Task: estimate the RPBE result for the (1 1 6) surface plane of ScInSn intermetallic [I4₁/amd].
Answer: RPBE ΔE_ads(*O) -1.55 eV, adsorption energy of CO calculated with the RPBE functional -0.86 eV and O adsorption energy minus CO adsorption energy (RPBE) -0.68 eV